DFT results

hydrogenated amorphous silicon, with 10% H (modelled as H12Si108), reaction Si-H + HCl → Si-Cl + H2 of one molecule with one Si-H bond, at one 1.5 Å bond picked as typical, with the attacked Si bonded to H at 1.50, Si at 2.33, Si at 2.35 and Si at 2.48 Å, and the leaving H to 1 Si by r²SCAN+rVV10 (remark: this method missed its lab check on reaction energies; a learned potential made the glass; some cells of the glass have a lower form) => reaction Gibbs energy including by-product desorption to the gas phase at 25 °C and 1 bar of each gas -0.40 eV, reaction Gibbs energy including by-product desorption to the gas phase at 400 °C and 1 bar of each gas -0.30 eV, reaction Gibbs energy including by-product desorption to the gas phase at 900 °C and 1 bar of each gas -0.20 eV